Computed values

| formula | symmetry | method | electronic density of states near the Fermi level (within about 0.2 eV) [states/eV per atom] | average Fermi velocity [10⁵ m/s] | spin polarization P close to the Fermi level [%] | maximum site-projected spin moment [Bohr magnetons] |
|---|---|---|---|---|---|---|
| Ni2Au | P-3m1 | AM05 | 1.573 | 2.215 | -76.42 | 0.671 |